{"compound": "orthorhombic WTcSiP", "space_group": "Pmm2", "system": "spin-orbit: if heavy", "method": "the Boltzmann equation for a metal (on r2SCAN's electron-phonon coupling, with PBEsol's spin-orbit correction)", "ρ_ph(300 K) from r2SCAN with any SOC correction [μΩ cm]": 21.87, "minimum over directions of the phonon-limited resistivity ρ at room temperature (r2SCAN, with SOC correction if any) [μΩ cm]": 18.97, "ρ_max/ρ_min over directions (r2SCAN, SOC-corrected where applicable)": 1.48, "conduction-electron mean free path at room temperature calculated with r2SCAN plus any correction for spin-orbit interaction [nm]": 6.7, "electron Drude lifetime τ_D at room temperature from r2SCAN, with spin–orbit correction if any [fs]": 10.3, "resistivity of a square wire of width 8 nm at room temperature [μΩ cm]": 31.6}